1. FeH2MgO4 (space group No. 1): r²SCAN+rVV10 ρ 3.78 g/cm^3, E_coh per atom 4.57 eV/atom
2. B6MgV2 (space group No. 191): GGA-PBE enthalpy of formation -0.5 eV/atom
3. BaMg3Te4 (space group No. 40): r²SCAN+rVV10 ρ 4.23 g/cm^3, energy relative to competing phases 65 meV atom⁻¹, E_coh per atom 3.45 eV/atom
4. F4Ge3O4 (space group No. 8): r²SCAN+rVV10 enthalpy of formation -2.2 eV/atom
5. EuLi2LuO4 (space group No. 11): a learned potential, which relaxed it where DFT didn't volume after relaxation with a machine-learning potential only 12.28 Å³ per atom, formation energy (MLIP relaxation, no DFT) -3.118 eV/atom, energy above the convex hull after relaxation with a machine-learned potential alone 19 meV atom⁻¹
6. AlF4In (space group No. 40): GGA-PBE magnetic moment per atom 0.0 μB/atom
7. LuCo4B (space group P6/mmm): GGA-PBE ρ 9.66 g/cm^3, energy relative to competing phases 25 meV atom⁻¹, E_coh per atom 5.40 eV/atom, total DOS at the Fermi energy 1.32 per eV per atom
8. F9K3Ti2 (space group No. 150): r²SCAN+U calculated minimum direct band gap 2.05 eV
9. CuLi5S3 (space group No. 44): HSE calculated band gap 3.5 eV
10. Co3CuNiY (space group No. 187): r²SCAN ρ 7.83 g/cm^3, E_coh per atom 4.59 eV/atom, total DOS at the Fermi energy 0.798 per eV per atom
11. AuBiTe2 (space group No. 166): r²SCAN+rVV10 enthalpy of formation -0.1 eV/atom
12. F4MnRb (space group No. 14): HSE calculated minimum direct band gap 3.87 eV
13. AgTe2Y (space group No. 156): r²SCAN+rVV10 enthalpy of formation -1.1 eV/atom
14. Co3Hf3SbTe3 (space group No. 160): HSE calculated band gap 0.0 eV
15. AsK2PtSb (space group No. 4): r²SCAN magnetic moment per atom 0.0 μB/atom
16. Li2V5F12 (space group R-3): r²SCAN+U ρ 3.51 g/cm^3, energy relative to competing phases 103 meV atom⁻¹